First-principles data

With r2SCAN, we obtain for an O atom (bonded to 2 Ga and 1 Zn; to 2 Ga and 2 Zn without the defect; 2.10 Å from the defect) at an O vacancy (charge 0; the missing O was bonded to 2 Ga and 2 Zn; nearest metals Zn at 1.5 Å, Ga at 1.5 Å, Zn at 2.3 Å, Ga at 2.3 Å and Ga at 3.5 Å) in amorphous multicomponent oxide with In, Ga and Zn cations in a mole ratio of 1:3:2 (remark: such values missed their lab check; a learned potential made the glass) a quadrupole coupling C_Q of ¹⁷O of 5.57 MHz and a field-gradient asymmetry η of 0.41.

With optB86b-vdW on r2SCAN geometries, we obtain for the point defect Ge_C in cubic NbC [Fm-3m] (remark: not checked against measurements) a solution energy (against bulk Ge and diamond) of 3.57 eV.

Calculations on the reaction SiF2I* → SiF2* + I* on Mo/Si-terminated tetragonal MoSi2(110) with harmonic transition-state theory on r2SCAN+rVV10//rev-vdW-DF2 (remark: the same calculation in rev-vdW-DF2 missed its lab check on barriers; no saddle, and the path may rise further) yield a log10 of the forward rate constant in s⁻¹ (200 °C) of 11.5, a log10 of the forward rate constant in s⁻¹ (300 °C) of 11.9, a log10 of the forward rate constant in s⁻¹ (400 °C) of 12.1 and a log10 of the backward rate constant in s⁻¹ (300 °C, per site at unit coverages) of 13.1.

Calculations on a Ga atom (bonded to 4 O; 3.17 Å from the defect) at interstitial H (charge -1; as H on metal; nearest metals Ga at 1.6 Å, In at 2.5 Å, In at 2.8 Å, In at 3.0 Å and Ga at 3.2 Å) in amorphous indium-gallium oxide (2:1 In:Ga) with r2SCAN (remark: such values missed their lab check; a learned potential made the glass; usually not the lowest form at this charge) yield a quadrupole coupling C_Q of ⁷¹Ga of 27.0 MHz and a field-gradient asymmetry η of 0.37.